Q: What does r2SCAN+rVV10 give for SiP2 (P-3m1)?
A: The E_form is 0.13 eV atom⁻¹.

Q: What does r2SCAN give for Ti4SnC2S (P-6m2)?
A: The E_form is -1.11 eV atom⁻¹.

Q: What does r2SCAN give for NaBiSI2 (Cmcm)?
A: The E_form is -0.81 eV atom⁻¹.

Task: estimate the r2SCAN+rVV10 result for GaGeSe (R-3m).
Answer: E_form -0.44 eV atom⁻¹

Q: What does r2SCAN give for Ca2NpSnN (P4/mmm)?
A: The E_form is -0.99 eV atom⁻¹.

Task: estimate the r2SCAN result for VNi2Be (P4/mmm).
Answer: E_form -0.34 eV atom⁻¹

Task: estimate the r2SCAN result for NaIrO3 (Imma).
Answer: E_form -1.11 eV atom⁻¹

Task: estimate the r2SCAN result for Ba2CoSbO6 (R-3m).
Answer: E_form -2.22 eV atom⁻¹

Q: What does r2SCAN give for Li4PdO4 (C2/m) (nonmagnetic calculation)?
A: The E_form is -1.62 eV atom⁻¹.

Task: estimate the PBE result for MnCoB2 (P21/m).
Answer: E_form -0.39 eV atom⁻¹

Task: estimate the r2SCAN+U result for MnF3 (I4/m).
Answer: E_form -2.77 eV atom⁻¹
As measured, MnF3 (C2/c) has a formation enthalpy of -261 kcal/mol (298.15 K).

Q: What does r2SCAN give for KCoO3 (Pm-3m)?
A: The E_form is -0.99 eV atom⁻¹.

Task: estimate the r2SCAN+rVV10 result for Ca(OH)2 (Pmn21).
Answer: E_form -2.02 eV atom⁻¹
Experiment gives Ca(OH)2 (CdI2 type, P-3m1) a formation enthalpy of -235.5 kcal/mol (298 K).

Q: What does r2SCAN give for PrSbTe (P4/nmm)?
A: The E_form is -1.39 eV atom⁻¹.

Task: estimate the r2SCAN result for Y4Rh7Ge6 (I4/mmm).
Answer: E_form -0.94 eV atom⁻¹

Task: estimate the r2SCAN result for K4SiSe4 (P-421c).
Answer: E_form -1.21 eV atom⁻¹

Task: estimate the r2SCAN+rVV10 result for TlMo2Cl7 (P-1).
Answer: E_form -1.23 eV atom⁻¹

Task: estimate the PBE result for YCr(BO3)2 (R-3).
Answer: E_form -2.63 eV atom⁻¹

Q: What does r2SCAN give for CaSnN2 (I41/amd) (nonmagnetic calculation)?
A: The E_form is -0.51 eV atom⁻¹.

Task: estimate the r2SCAN+rVV10 result for LiHg2InTe4 (I-42m).
Answer: E_form -0.45 eV atom⁻¹

Q: What does r2SCAN give for Ca5IrHg2 (Fmmm)?
A: The E_form is -0.46 eV atom⁻¹.

Q: What does r2SCAN+rVV10 give for CsAu3TiS4 (P-43m)?
A: The E_form is -0.63 eV atom⁻¹.

Q: What does r2SCAN+U give for CoMn2TcO6 (P21/c)?
A: The E_form is -1.70 eV atom⁻¹.

Task: estimate the PBE result for K2TeO3 (P63).
Answer: E_form -1.48 eV atom⁻¹

Q: What does r2SCAN+U give for BiCrO3 (R-3)?
A: The E_form is -1.84 eV atom⁻¹.

Q: What does PBE give for TaBP (Pnma)?
A: The E_form is -0.41 eV atom⁻¹.

Task: estimate the PBE result for Li2ZnCl4 (I-4).
Answer: E_form -1.58 eV atom⁻¹

Q: What does r2SCAN give for CsCl4 (Pm-3m)?
A: The E_form is -0.80 eV atom⁻¹.

Task: estimate the HSEsol result for NbS4 (C2/m).
Answer: E_form -0.77 eV atom⁻¹

Q: What does r2SCAN give for Y3Co13B2 (P6/mmm)?
A: The E_form is -0.16 eV atom⁻¹.

Task: estimate the r2SCAN result for KCaZr2F11 (P-1).
Answer: E_form -3.98 eV atom⁻¹

Q: What does r2SCAN give for Li2CoF4 (P-1)?
A: The E_form is -2.74 eV atom⁻¹.